Simulation summary

| Formula | Space group | Theory | Remark | ΔE_mix vs. P2/m RbTlIn2I4 and P2/m RbTlIn2Cl4 [meV/atom] |
|---|---|---|---|---|
| RbTlIn2I2Cl2 | P2/m, monoclinic | optB88-vdW | doubtful: the cell and its end members may not have kept one structure | 60.26 |